DFT results

## monoclinic Sr2Au3Ag (Cm)
r2SCAN meta-GGA results
formation energy: -0.69 eV/atom

## rhombohedral Mg2Cd3S4Te (R3m)
mBEEF results
remark: doubtful: it includes the strain energy of another functional's geometry
formation energy: -0.96 eV/atom

## rhombohedral Pd3NiGa4 (R3)
WC results
formation energy: -0.59 eV/atom

## Al4Se3S3 (Cm)
HSE06+D3(BJ) results
formation energy: -1.14 eV/atom

## hexagonal Hf2Se (P6_3/mmc)
optB86b-vdW results
remark: doubtful: it includes the strain energy of another functional's geometry
formation energy: -0.85 eV/atom

## tetragonal HfTaC2 (P4/nmm)
r2SCAN meta-GGA results
remark: doubtful: it includes the strain energy of another functional's geometry
formation energy: -0.96 eV/atom

## hexagonal IrRhZn4Si2 (P-6m2)
r2SCAN meta-GGA results
formation energy: -0.44 eV/atom

## orthorhombic KLiO (Cmce)
r2SCAN meta-GGA results
formation energy: -1.57 eV/atom

## Sn3S4Se2 (R3), sheet, 1 layer
r2SCAN+D3(BJ) results
formation energy: -0.47 eV/atom

## hexagonal PtNi2Cu3 (P-6m2)
GGA-PBEsol results
formation energy: 0.03 eV/atom

## CaZnP (C2/m)
PET-OMAD-S (machine-learned potential) results
formation energy: -0.78 eV/atom

## Mo4W5Ir3Pt3Al9 (P1)
GGA-PBEsol results
formation energy: -0.18 eV/atom